GGA-PBEsol run on ScNaTe2 in P-421m (remark: doubtful) finished: me* = 0.54 m_0